Calculated properties

compound & case & method & remark & result \\
\hline
amorphous indium gallium zinc oxide with an atomic ratio of In:Ga:Zn = 2:1:2 & In atom (bonded to 6 O at 2.08 to 2.40 Å), defect-free, quenched sample 2 & r2SCAN meta-GGA & such values missed their lab check, which had only other elements; a learned potential made the glass & ¹¹⁵In quadrupolar coupling constant C_Q 254 MHz; η$_{Q}$ 0.24 \\
indium zinc oxide (amorphous, 1 In per 1 Zn) & Zn atom (bonded to 5 O at 2.04 to 2.15 Å), defect-free, quenched sample 3 & LAK on r²SCAN geometries & such values missed their lab check; a learned potential made the glass & ⁶⁷Zn NMR quadrupolar coupling parameter C_Q 15.4 MHz \\
NH3 adsorbed on hydroxylated monoclinic HfO2(001), with 7.6 bridging OH per nm² & coverage 0.95 per nm², intact & RPA@PBEsol//r²SCAN+rVV10 & not checked against measurements & adsorption energy, negative when adsorption is favourable -1.06 eV \\
monoclinic (P21/c) Hf0.5Zr0.5O2 with Ge on 6.25% of the cation sites & clamped to the polar phase's (001) plane at -2% biaxial strain, in its own lowest orientation, one quasi-random Hf15Zr15Ge2O64 cell & DFT (PBEsol) & not checked against measurements & minimum pseudocubic lattice parameter 4.914 Å; median of the three pseudocubic lattice parameters 5.162 Å; longest edge of the pseudocubic cell 5.349 Å \\
reaction Mo(cyclo[CCHCHCHCHCH])(C6H6)* → Mo(C6H6)* + cyclo[CCHCHCHCHCH]* on Si-terminated tetragonal MoSi2(112) & - & r²SCAN+rVV10//rev-vdW-DF2 & the same calculation in rev-vdW-DF2 missed its lab check; the path may rise further; only an estimate, as no saddle converged & activation energy (E$_{a}$) relative to the adsorbed reactant state 0.77 eV \\
a free-standing (011) film of 5 cation layers cut from monoclinic (P21/c) Hf0.5Zr0.5O2 & Hf and Zr in alternate planes, bare & one-shot HSE06 on r²SCAN+rVV10 orbitals and geometries & not checked against measurements; the k-mesh can miss a band edge & electron affinity from the bulk band edge for the surface with the higher vacuum level 2.03 eV; bulk-based EA of the surface with the lower E$_{vac}$ 1.64 eV \\
aqueous reaction SiH$_{2}$(SiH$_{3}$)-OH + H$_{3}$PO$_{4}$ (Si–O cleavage, silicon cluster model) & 3 further explicit waters, etchant at 1 mol/L, associative path & r²SCAN-D4/SMD//B3LYP-D4 & this method missed its lab check; a structure keeps a stray imaginary mode & G$_{rel}$ of the intermediate (adduct, 25 °C, separated reactants as reference) 31.5 kJ mol⁻¹ \\
amorphous InGaZnO$_{4}$ with a low mass density of 5.24 g cm⁻³ & In atom (with a share of the trapped electrons; neighbours O at 2.08, 2.20, 2.25 and 2.32 Å; nearest metal In at 2.74 Å; 4.47 Å from the defect) at interstitial H (charge -1; as a hydroxyl; nearest metals Zn at 2.5 Å, In at 2.7 Å, In at 2.7 Å, Zn at 3.1 Å and In at 3.3 Å) & r²SCAN ΔSCF & not checked against measurements; a learned potential made the glass; it may ionize in a larger cell; metals trap two of the electrons, and in HSE06 such forms are almost never as stable as charge +1; includes a lasting rearrangement of the glass; without the cell's charged background, about 0.2 eV higher per unit of positive charge & ΔBE(In 3d) relative to the In mean in the defect-free film -0.73 eV \\
Y$_{2}$Si$_{2}$O$_{7}$ glass & reaction Si-O + H2O → Si-OH + H-O of one molecule with one Si-O bond, mean over 3 typical bonds & r²SCAN on r²SCAN+rVV10 geometries & the same calculation in r2SCAN+rVV10 missed its lab check on reaction energies; a learned potential made the glass; the search is unsure in glasses with a metal; many such bonds gave no path; at some sites the attacked bond doesn't fully break & ΔE$_{rxn}$ (vs. free molecule + empty glass, negative = favourable) 0.92 eV \\
the reaction Si2Cl6* → SiCl2SiCl3* + Cl* on Co/Si-terminated CoSi(100) & - & rev-vdW-DF2 & not checked against measurements; an adsorbate has partly split & ΔE$_{rxn}$ (species adsorbed separately) -0.89 eV \\
bare Ru(0001) versus amorphous SiO2 with 4.1 F per nm² & initial uptake of tricarbonyl(trimethylenemethane)ruthenium after the inhibitor (dimethylamino)trimethylsilane (100 Pa; a layer with a one-molecule gap in each cell wherever it stays), precursor at 10 Pa & transition-state theory on r²SCAN+rVV10 (no better than guessing on published processes) & this method missed its lab check on sticking probabilities; first steps on ideal surfaces, not a film's selectivity; one patch of a glass that a learned potential made; the slab has a lower form; this approach missed its lab check on selectivity; uptake on Ru(0001) may be too high; uptake on fluorinated SiO2 is rough & log10 of the uptake rate on Ru(0001) over that on fluorinated SiO2 (150 °C) 21.4; log10 of the uptake rate on Ru(0001) over that on fluorinated SiO2 (250 °C) 18.0; log10 of the uptake rate on Ru(0001) over that on fluorinated SiO2 (350 °C) 15.7 \\
bare α-Al2O3(0001) & ordered monolayer of the thiol C6HF5S (R-SH → RS* + H*, R = pentafluorophenyl, H* on a surface anion), 3.41 molecules per nm², 2 per cell & rev-vdW-DF2 & this kind of calculation missed its lab check; such tilts were far too large & avg. tail tilt vs. surface normal 58 ° \\